At the rev-vdW-DF2 level, a Pb substitutional on Hf (PbHf) (13-fold site) in Hf3Te2 (I4/mmm, No. 139) (1 out of 15) shows a mean density of states in a window of roughly ±0.4 eV centred on EF of 0.559 states/eV per atom.
According to r²SCAN, a Ba substitutional on Cs (BaCs) in Cs2AgF5 (P4/mmm, No. 123) (with 12.5% barium) (remark: doubtful: the cells may be in different spin or electronic states, so their differences needn't come from the stated change) has a cell spin magnetic moment of 5 μB and a highest spin moment of any atom of 0.638 μB.